First-principles data

We ran PBEsol+D3(BJ) on a neutral H interstitial in sodalite-type magnesia (24-atom supercell) (remark: doubtful) and found that its net magnetic moment of the simulation cell (spin only) is 0.155 μB and its maximum atom-resolved spin moment is 0.016 μB.
We ran rev-vdW-DF2 on a Mn dopant on a Li site in anhydrous lithium hydroxide (P4/nmm) (1 of 16 replaced) and found that its net magnetic moment of the simulation cell (spin only) is 4 μB and its maximum atom-resolved spin moment is 3.792 μB.
We ran DFT-PBE on a neutral native Sb interstitial in In₂Al₃As₄Sb (Cm) (30-atom supercell) (remark: doubtful: the moment doesn't fit the electron count, so bands are partly filled on this k-mesh) and found that its net magnetic moment of the simulation cell (spin only) is 0.557 μB and its maximum atom-resolved spin moment is 0.112 μB.
When a neutral N vacancy (site 1 of 2) in boron nitride (P-6m2) (36-atom supercell) is calculated with r²SCAN+rVV10, the net magnetic moment of the simulation cell (spin only) is 1 μB and the maximum atom-resolved spin moment is 0.103 μB.
We ran DFT-PBEsol on a N dopant on an O site (next to 1 Mg and 4 Zn) in Mg₂ZnO₃ (P-3m1) (16.7% N substitution) (remark: doubtful: the moment doesn't fit the electron count, so bands are partly filled on this k-mesh) and found that its net magnetic moment of the simulation cell (spin only) is 0.747 μB and its maximum atom-resolved spin moment is 0.344 μB.
When a neutral Be-on-Ge antisite in Li2Be2GeS (P4mm) (24-atom cell) is calculated with DFT (LDA), the net magnetic moment of the simulation cell (spin only) is 0.000 μB and the maximum atom-resolved spin moment is 0.000 μB.
We ran PBE+D3(BJ) on an As dopant on a S site in ordered AlSe₀.₇₅S₀.₂₅ (P3m1) (1 of 4 replaced) (remark: doubtful: the moment doesn't fit the electron count, so bands are partly filled on this k-mesh) and found that its net magnetic moment of the simulation cell (spin only) is 0.564 μB and its maximum atom-resolved spin moment is 0.119 μB.
When a Cd dopant on a Fe site in ScBi₂FeO₆ (R3) (1 of 4 replaced) is calculated with DFT-PBE, the net magnetic moment of the simulation cell (spin only) is 14 μB and the maximum atom-resolved spin moment is 3.701 μB.
When an In dopant on a Sn site in Sn₂SiGeC₄ (P-4m2) (1 of 8 replaced) is calculated with DFT-r2SCAN (remark: doubtful), the net magnetic moment of the simulation cell (spin only) is 0.259 μB and the maximum atom-resolved spin moment is 0.047 μB.
When a Te dopant on an I site (next to 2 Cd) in ordered Cd₀.₅Hg₀.₅I₂ (P-4m2) (12.5% Te substitution) is calculated with PBE+D3(BJ) (remark: doubtful), the net magnetic moment of the simulation cell (spin only) is 1 μB and the maximum atom-resolved spin moment is 0.375 μB.
When a Bi dopant on a Mg site in ordered Mg₂Si₀.₅Ge₀.₅ (P4/mmm) (1 of 16 replaced) is calculated with DFT-PBE (remark: doubtful), the net magnetic moment of the simulation cell (spin only) is 0.136 μB and the maximum atom-resolved spin moment is 0.003 μB.
We ran r²SCAN+rVV10 on a neutral Sb vacancy (site 3 of 4) in Bi2Sb4Se2Te7 (P1) (30-atom cell) (remark: doubtful) and found that its net magnetic moment of the simulation cell (spin only) is 0.196 μB and its maximum atom-resolved spin moment is 0.023 μB.
We ran DFT-PBEsol on a Cr dopant on a Mn site (site 2 of 2) in Ca₂Mn₃O₈ (C2/m) (1 of 6 replaced) and found that its net magnetic moment of the simulation cell (spin only) is 17 μB and its maximum atom-resolved spin moment is 2.430 μB.
We ran DFT-PBE on a Na dopant on a Mg site (site 2 of 2) in Mg₂AlNbO₆ (R3) (1 of 8 replaced) and found that its net magnetic moment of the simulation cell (spin only) is 0.963 μB and its maximum atom-resolved spin moment is 0.111 μB.
When Hg substituting for In (6-fold site) in InGaO3 (Cm) (1 in 6) is calculated with DFT-PBEsol, the net magnetic moment of the simulation cell (spin only) is 1 μB and the maximum atom-resolved spin moment is 0.213 μB.
We ran PBE0 on a Bi dopant on a Ge site (site 2 of 2) in SnGeSiN₄ (Pm) (1 of 4 replaced) (remark: doubtful) and found that its net magnetic moment of the simulation cell (spin only) is 0.500 μB and its maximum atom-resolved spin moment is 0.125 μB.